Computed values

| Compound | Symmetry | Theory | Remark | Energy of formation [eV/atom] |
|---|---|---|---|---|
| rhombohedral Y₃Se₂SF₃ | #155 | r²SCAN+SOC | - | -3.23 |
| monoclinic CsNaO₂Cl | #8 | r2SCAN meta-GGA | - | -1.26 |
| tetragonal Ru₂PtAl₃ | #123 | rSCAN | doubtful: it includes the strain energy of another functional's geometry | -0.87 |
| tetragonal NaMnSe₂ | #119 | DFT (PBEsol) | - | -0.53 |